## MnP-type CoAs
r2SCAN meta-GGA results
largest atomic moment: 0.38 μB
magnetisation: 0.15 T
size of the spin polarisation at Fermi level: 48 %
lead of parallel spins over the best other order: 11 meV per magnetic atom

## KPF6 in P4/nmm, No. 129
r2SCAN+rVV10 results
computed band gap: 8.5 eV